SiH3N(CH3)2/N(CH3)2-covered tetragonal MoSi2(112) (Si-terminated, 4.0 N(CH3)2/nm²), in-plane cell area 1.24 nm²
functional: RPBE//rev-vdW-DF2
remark: the same calculation in rev-vdW-DF2 missed its lab check on clean surfaces; it binds differently on the clean surface
change in adsorption energy from the clean surface (positive if weaker): 0.48 eV

CH3 adsorbed on Al-terminated RuAl(100) precovered with 1.9 chd per nm², 1.61 nm² cell, chd: 1,3-cyclohexadiene
functional: rev-vdW-DF2
remark: this method missed its lab check on clean surfaces; the clean surface's cell may differ in width
change in adsorption energy from the clean surface (positive if weaker): -0.03 eV